{"formula": "Ni2CoAl3", "sg": "P4/mmm", "case": "fixed Pt2CoAl3 cell", "xc": "PBEsol+SOC", "density of states within about 0.2 eV of the Fermi energy [states/eV per atom]": 0.492}
{"formula": "WNb2Pt", "sg": "Amm2", "case": "fixed WMo2Pt cell", "xc": "r2SCAN", "remark": "doubtful: a control may not isolate what it is meant to, or may not be quite as described", "density of states within about 0.2 eV of the Fermi energy [states/eV per atom]": 0.804}
{"formula": "MoIrAu", "sg": "P21/m", "xc": "r2SCAN", "density of states within about 0.2 eV of the Fermi energy [states/eV per atom]": 0.594, "Hill shear modulus [GPa]": 83.46, "E_Hill [GPa]": 227.0, "ν (Hill average)": 0.360, "longitudinal acoustic velocity (polycrystalline average) [km s⁻¹]": 4.686, "S-wave velocity of the polycrystalline material [km s⁻¹]": 2.193}
{"formula": "Ru7Rh2Ni", "sg": "P3m1", "xc": "MS-B86bl", "density of states within about 0.2 eV of the Fermi energy [states/eV per atom]": 0.924}